crystal & space group & case & functional & remark & result \\
\hline
monoclinic HfO2 & P21/c & Y on Hf's site next to interstitial H, in its lowest form at each charge & HSEsol & the pair may not be bound; not checked against measurements & Ω_rel for q = -2 with E_F at the valence-band maximum 13.2 Å³; defect relaxation volume in charge state -2 at E_F = E_CBM 9.6 Å³; slope of defect formation energy vs. (001) biaxial tensile strain, charge state -2, Fermi level at VBM -180 meV/%; strain derivative of the defect formation energy under uniaxial tension along [100], charge state -2, Fermi level at the VBM -157 meV/% \\
unsupported (001) nanosheet comprising 6 cationic layers of m-ZrO2 (P21/c) & - & 2×1 cell, bare, doped with 1 La for Zr and 1 F for O per 54 Å² cell, dopants in the second cation layer & one-shot HSE06 on r2SCAN+rVV10 orbitals and geometries & the same calculation in r2SCAN+rVV10 missed its lab check & segregation energy relative to the film center (negative if favorable) -0.457 eV per La \\
ordered Hf0.5Zr0.5O2 & Pc & V_O-Y_Hf pair, polar orthorhombic phase, Hf and Zr in alternate (001) planes, charge 0, spin 1/2, on the O site with 2 Hf and 1 Zr at a mean 2.11 Å, about C1 symmetry, nucleus: Y with 7 O at 2.21 to 3.02 Å, part of the defect, 3.8 Å from the atom with the most spin & HSE06 & - & integrated spin magnetization in the atom's Voronoi volume 0.193 electrons; spin-up minus spin-down s occupation in the atom's PAW sphere 0.014 electrons; p-orbital spin population in the atom's PAW sphere 0.041 electrons; N_d↑ − N_d↓ in the atom's PAW sphere 0.055 electrons; f component of the site's PAW-sphere spin magnetisation 0.003 electrons \\
Rh-for-Ti substitution in amorphous TiN & - & mean over sites & RPBE on r2SCAN geometries & not checked against measurements; a learned potential made the glass; only 2 sites gave a value; sites were chosen for an easy hop of the host's atom & dopant–vacancy pair binding energy, adjacent Ti vacancy, positive if attractive -0.28 eV; vacancy-assisted diffusion activation energy measured from the Ti self-diffusion value (difference of migration barriers, less the binding to the vacancy) -0.49 eV \\
amorphous oxide of In and Ga in the atomic ratio 1:5 & - & nearest metal to an H on metal at an O vacancy holding two H (charge 0) & HSE06 on r2SCAN geometries & such values missed their lab check; a learned potential made the glass; some sites include a lasting rearrangement of the glass & arithmetic mean of the unsigned ⁷¹Ga quadrupole couplings C_Q (eQV_zz/h) at 16 such gallium sites 22.8 MHz; lowest gallium-71 quadrupolar coupling magnitude C_Q across 16 sites where the atom is gallium 10.8 MHz; ⁷¹Ga nuclear quadrupole coupling constant C_Q (largest absolute value, 16 sites with Ga in that position) 35.1 MHz; site-to-site variation (1σ) in the magnitude of the ⁷¹Ga nuclear quadrupole coupling constant C_Q among 16 gallium sites 7.6 MHz; mean ⁷¹Ga quadrupolar coupling strength C_Q (magnitude) over 5 sites bonded to 3 O and 1 H 24.3 MHz; mean ⁷¹Ga quadrupolar coupling strength C_Q (magnitude) over 10 sites bonded to 4 O and 1 H 21.0 MHz \\
SF4 adsorbed on the clean m-ZrO2(-111) surface & - & coverage 0.75 per nm², reacted: split into SF3 (on O and Zr) and F (on Zr), 1 S-F bond opened & r2SCAN+rVV10 & not checked against measurements; other products may be lower & reactive adsorption energy E_ads vs. gas-phase adsorbate (more negative = stronger binding) -3.04 eV \\
cleavage of Si3H8* into SiH3SiHSiH3* + H* on a TaSi2(10-12) slab terminated by Si and pre-covered by 7.9 CH3 per nm² & - & 1.53 nm² cell & optB88-vdW//rev-vdW-DF2 & not checked against measurements; the surface itself rearranges; the layer rearranges into a lower form than its reference; an adsorbed state may be short-lived; it may split as it lands; the layer rearranges into a higher form than its reference, and a lower one may exist; the layer has a lower arrangement that the search missed & reaction energy for separately adsorbed reactants and products -0.19 eV \\
Ru(C6H6)(chd) adsorbed on Ru(10-15) precovered with 1.2 chd per nm² & - & 1.69 nm² cell, chd: 1,3-cyclohexadiene & optB88-vdW//rev-vdW-DF2 & the same calculation in rev-vdW-DF2 missed its lab check on clean surfaces; an adsorbate's ring lies on the surface, and has nearly left its metal & E_ads (negative if bound) -3.07 eV \\